DFT results

ferroelectric orthorhombic hafnium oxide, Ta_Hf–Sr_Hf, ground-state configuration in each charge state
functional: DFT-r2SCAN
remark: the supercell may bias an open shell's anisotropy; not checked against measurements
biaxial strain coefficient of the formation energy ((001) plane, tensile strain positive) in charge state -2, Fermi energy at the valence-band maximum: -233 meV/%
strain derivative of the defect formation energy under uniaxial tension along [100], charge state -2, Fermi level at the VBM: -19 meV/%